- loss of one H atom from adsorbed CH3NHC to the Mo(110) surface, leaving CH3NC* and H*: harmonic transition-state theory on rev-vdW-DF2 (remark: this method missed its lab check on barriers) log10 k_fwd (s⁻¹) at 200 °C 4.1, log10 k_fwd (s⁻¹) at 300 °C 5.7, log10 k_fwd (s⁻¹) at 400 °C 6.9, log10 k_b (s⁻¹ per site, unit coverages) at 300 °C -1.8
- step in which adsorbed RuCl4 and adsorbed B react to give adsorbed RuCl3 and adsorbed BCl on Ru(0001): harmonic transition-state theory on r2SCAN+rVV10//rev-vdW-DF2 (remark: the same calculation in rev-vdW-DF2 missed its lab check on barriers; the saddle is only one stage's, and another may be higher; DFT didn't follow the whole path) base-10 logarithm of the per-site forward rate constant in s⁻¹ at 200 °C and unit coverages 5.3, base-10 logarithm of the per-site forward rate constant in s⁻¹ at 300 °C and unit coverages 6.6, base-10 logarithm of the per-site forward rate constant in s⁻¹ at 400 °C and unit coverages 7.5, log10 k_b (s⁻¹ per site, unit coverages) at 300 °C 9.6
- the reaction CCHCHCCHC* → CCHCHC* + CHC* on Rh(111) precovered with 6.0 O per nm², 1.01 nm² cell: harmonic transition-state theory on rev-vdW-DF2 (remark: this method missed its lab check on clean surfaces' barriers) log10 k_fwd (s⁻¹) at 200 °C -5.1, log10 k_fwd (s⁻¹) at 300 °C -1.9, log10 k_fwd (s⁻¹) at 400 °C 0.4, log10 k_b (s⁻¹ per site, unit coverages) at 300 °C 4.3
- surface reaction CF3C(O)2CHC(CF3)O_ads → CHC(CF3)O_ads + CF3C(O)O_ads over Ir(211): harmonic transition-state theory on r2SCAN+rVV10//rev-vdW-DF2 (remark: the same calculation in rev-vdW-DF2 missed its lab check on barriers) log10 k_fwd (s⁻¹) at 200 °C 8.4, log10 k_fwd (s⁻¹) at 300 °C 9.2, log10 k_fwd (s⁻¹) at 400 °C 9.8, log10 k_b (s⁻¹ per site, unit coverages) at 300 °C -3.7